Calculations on a tungsten-for-silver substitution (W_Ag) (site 2 of 2) in orthorhombic Ag3AsS4 (space group Pmn2_1) (1 out of 12) with MACE-MPA-0 (machine-learned potential) yield a substitution energy of -1.15 eV.

Calculations on a vanadium-for-niobium substitution (6-fold site) in hexagonal perovskite Ba5Nb4O15 (1 out of 4) with N12 yield a substitution energy of 2.19 eV.

With vdW-DF-cx, we obtain for an antimony-for-sulfur substitution (Sb_S) in trigonal Hf3SSe3Te2 (space group P3m1) (1 out of 4) (remark: doubtful: it includes the strain energy of another functional's geometry) a substitution energy of 2.87 eV.

Calculations on an iron-for-calcium substitution (Fe_Ca) in orthorhombic CaTi2O4 (space group Cmcm) (1 out of 6) with r2SCAN meta-GGA (remark: doubtful: the cells may be in different spin or electronic states, so their differences needn't come from the stated change) yield a substitution energy of 4.56 eV.

Calculations on Co substituting for Ru in SrRuIr2Ga4 (space group R-3m) (1 in 4) with r2SCAN meta-GGA yield a substitution energy of 0.36 eV.

Calculations on Pt substituting for Cr (6-fold site) in C14 TiCr2 (space group P63/mmc) (1 in 24) with r2SCAN+rVV10 yield a substitution energy of -1.71 eV.

Calculations on a germanium-for-aluminum substitution (Ge_Al) in hexagonal MgV4AlC2 (space group P-6m2) (1 out of 4) with r2SCAN meta-GGA yield a substitution energy of 0.18 eV.

Calculations on a sulfur-for-oxygen substitution (S_O) in rhombohedral Rb3WO3F3 (space group R3) (1 out of 9) with r2SCAN meta-GGA yield a substitution energy of 2.47 eV.

With r2SCAN+SOC, we obtain for a gallium-for-indium substitution (Ga_In) (site 3 of 3) in orthorhombic Sc3In5 (space group Cmmm) (1 out of 20) (remark: doubtful: it includes the strain energy of another functional's geometry) a substitution energy of 0.05 eV.

With r2SCAN meta-GGA, we obtain for a cadmium-for-lithium substitution (Cd_Li) in monoclinic Li2Cu2TeO6 (space group C2/m) (1 out of 8) a substitution energy of 2.52 eV.

With GGA-PBEsol, we obtain for a cadmium-for-zinc substitution (Cd_Zn) in hexagonal LaZnIn (space group P6_3mc) (1 out of 8) a substitution energy of -0.03 eV.

With SevenNet-0 (machine-learned potential), we obtain for a calcium-for-sodium substitution (Ca_Na) (site 1 of 2) in rhombohedral Na2SrSnCl6 (space group R3) (1 out of 8) a substitution energy of -2.10 eV.

With r2SCAN+D3(BJ), we obtain for an oxygen-for-nitrogen substitution (O_N) (site 1 of 8) in trigonal ordered Sc0.25In0.25Al0.5N (space group P3m1) (1 out of 32) (remark: doubtful) a substitution energy of -2.08 eV.

Calculations on Nb substituting for W (site 2 of 3) in V6W5Mo (space group C2/m) (1 in 10) with r2SCAN+SOC (remark: doubtful: it includes the strain energy of another functional's geometry) yield a substitution energy of 0.34 eV.

Calculations on a cadmium-for-copper substitution (Cd_Cu) in rhombohedral PdCuF6 (space group R-3) (1 out of 4) with vdW-DF-C09 (remark: doubtful: it includes the strain energy of another functional's geometry) yield a substitution energy of -2.22 eV.

With GGA-PBEsol, we obtain for Cd substituting for Ag (next to 9 Ag and 5 Sc) in Sc2Ag3 (space group I4/mmm) (1 in 15) a substitution energy of 0.11 eV.